First-principles data

According to vdW-DF, InAg2Ti (#10) has a volume of 20 Å³/atom. According to HSE, SnIrCa (#129) (pressure: 1.5 GPa) (remark: without LO-TO splitting) has a highest zone-center phonon frequency of 216 cm-1. At the GGA-PBEsol level, AgKF2 (#166) shows a lowest optical phonon at the zone centre (negative if imaginary) of 91.41 cm⁻¹. According to DFT-LDA, Ti2NbTaC2 (#156) (remark: doubtful: it includes the strain energy of another functional's geometry) has a formation energy of -0.6 eV/atom. At the HSE level, Al7P3Bi2Sb2 (#160) shows a calculated band gap of 0.4 eV. At the HSE level, Al2BPAs2 (P3m1) (+1% biaxial strain in the (0001) plane, other dimensions held) shows a calculated band gap of 1.1 eV. At the r2SCAN+SOC level, Zn3La2Ca (#123) shows a density of states within about 0.2 eV of the Fermi level of 0.775 states/eV per atom. At the B3LYP level, Al6As5Sb (C222) shows a calculated smallest direct gap of 2.371 eV. According to GGA-PBEsol, AuPdPt4 (#10) has a volume of 15 Å³/atom. According to GLLB-SC, Li2SnGeSe3S (Cm) (-1.6% biaxial strain in the (100) plane) has a calculated smallest direct gap of 2.704 eV. At the PET-MAD-S 1.6 (machine-learned potential) level, BiCa2Cl (#166) (remark: without LO-TO splitting) shows a highest zone-center phonon frequency of 210 cm-1. According to r²SCAN, In2Ga2SbAs3 (P3m1) (remark: without LO-TO splitting) has a highest zone-center phonon frequency of 256 cm-1. At the HSE level, Cs2Al2As2S (C2/m) (at 2 GPa) shows a calculated band gap of 2.3 eV. At the DFT-LDA level, Al2InB2N5 (#44) (+3% axial strain in the [001] direction) shows a calculated band gap of 1.9 eV. At the HSE level, Al4NAs2Bi (#82) shows a lowest optical phonon at the zone centre (negative if imaginary) of 91.65 cm⁻¹. According to r²SCAN, Cu2Mg2Ba (#139) (remark: without LO-TO splitting) has a highest zone-center phonon frequency of 244 cm-1. At the GGA-PBEsol level, Sn2CaSe2S (#38) shows a volume of 25 Å³/atom. According to HSE, ZnNa4As2 (#166) (-2.4% (0001) biaxial strain, out-of-plane dimension fixed) has a lowest optical phonon at the zone centre (negative if imaginary) of 40.15 cm⁻¹. According to MACE-MPA-0 (machine-learned potential), LuGeS (#129) has a volume of 19 Å³/atom. At the GGA-PBEsol level, AlAu2Ce (#225) shows a formation energy of -0.6 eV/atom. According to DFT-LDA, In4NPAs2 (R3m) has a volume of 24 Å³/atom. At the GGA-PBEsol level, KCuTe (P63/mmc) (remark: without LO-TO splitting) shows a highest zone-center phonon frequency of 188 cm-1. According to r²SCAN, GeMoCSn (#115) has a volume of 19 Å³/atom. At the HSE06+D3(BJ) level, ZnSe2C2O6F6 (#148) shows an elastic constant C33 of 19.98 GPa, an elastic constant C44 of 4.12 GPa, a highest zone-centre vibration of the computed cell of 1231 cm⁻¹ and a Poisson's ratio (Hill average) of 0.237. At the HSE level, Rh2SrSiAs (#107) (remark: without LO-TO splitting) shows a highest zone-center phonon frequency of 333 cm-1. At the rev-vdW-DF2 level, InHf2N (#166) shows a formation energy of -1.1 eV/atom. According to PBEsol+SOC, Ir2Ni (#164) has a calculated band gap of 0.0 eV. Experimentally, GaN (wurtzite, P63mc) has a density of 6.15 g/cm³. At the r²SCAN level, GaN (#160) shows a lattice constant a of 3.181 Å, a lattice constant c of 38.92 Å, a density of 6.113 g/cm³, a mean distance to the nearest neighbour of 1.947 Å, a shortest distance from Ga to its first shell of neighbours of 1.946 Å and a longest distance from Ga to its first shell of neighbours of 1.951 Å. At the PBEsol+D3 level, Ba2RbSbO (#123) (remark: doubtful: the gap is so narrow that the bands may be crossed or inverted) shows a calculated band gap of 0.1 eV. According to PBEsol+DMFT, PtNb2Hf (#131) has a largest lasting moment of a d shell in the paramagnet of 0.118 μB, a largest instantaneous moment of a d shell of 1.739 μB and a mass enhancement of the quasiparticles of 1.085. At the EAM (force field) level, AgPd2Mg (#225) (remark: without LO-TO splitting) shows a highest zone-center phonon frequency of 312 cm-1. According to PBEsol+D3, wurtzite InP (+0.5% axial strain in the [1-100] direction) has an energy relative to the unstrained cell of 0.168 meV/atom and a uniaxial stress, positive in tension of 0.422 GPa.